## Sr7ZrSi6O21 [R-3], (11-20) surface
r2SCAN meta-GGA results
surface energy: 1.22 J/m²

## HgSbP [P3m1], (0001) surface
r2SCAN+rVV10 results
surface energy: 0.41 J/m²

## dysprosium platinum aluminum silicide Dy2PtAl4Si2 [I4/mmm], (101) facet
r2SCAN meta-GGA results
surface energy: 1.28 J/m²

## NaCaBi2 [P4/mmm], (100) surface
r2SCAN meta-GGA results
surface energy: 0.41 J/m²

## hafnium gallium nitride Hf4GaN2 [P6_3/mmc], (20-21) facet
r2SCAN meta-GGA results
surface energy: 1.94 J/m²

## barium hafnium titanium oxide Ba4HfTi3O12 [I4mm], (100) facet
r2SCAN+rVV10 results
surface energy: 1.71 J/m²

## Ti7MoN8 [Fm-3m], (100) surface
DFT (PBEsol) results
surface energy: 1.46 J/m²

## intermetallic HfMo2(11-22) slab [P6_3/mmc]
r2SCAN meta-GGA results
surface energy: 2.93 J/m²

## intermetallic Ca3Ni2Ga9(001) slab [Immm], no spin
r2SCAN meta-GGA results
surface energy: 0.99 J/m²

## austenitic GaMnNi2(211) slab
r2SCAN meta-GGA results
surface energy: 1.94 J/m²

## NaSbBr4(010) slab [C2/c]
r2SCAN+rVV10 results
surface energy: 0.10 J/m²

## Sb8Te9 [R-3m], (10-11) surface
r2SCAN+rVV10 results
remark: perhaps lowered by a distortion
surface energy: 0.40 J/m²

## intermetallic Hf3Pd3Al2(11-20) slab [P6_3/mcm]
r2SCAN meta-GGA results
surface energy: 1.98 J/m²

## intermetallic Fe2Co13(510) slab [C2/m]
r2SCAN meta-GGA results
surface energy: 2.43 J/m²

## intermetallic NiPt4(231) slab [I4/m]
r2SCAN meta-GGA results
surface energy: 1.85 J/m²

## niobium arsenide NbAs [I4_1md], (103) facet
r2SCAN+rVV10 results
surface energy: 2.24 J/m²